Simulation summary

- GaY3Te2 (Immm): r²SCAN bulk modulus 60 GPa
- Au4PdMg (C2/m), (13-1) facet: r²SCAN surface energy 0.99 J/m2
- AgHg2GaSe4 (I-42m): r2SCANh formation energy -0.44 eV/atom
- ZnNiBa2 (R3m): r²SCAN density 4.62 g/cm³, energy above competing phases 22 meV/atom, cohesive energy 2.65 eV/atom, states at Fermi level 0.68 per eV per atom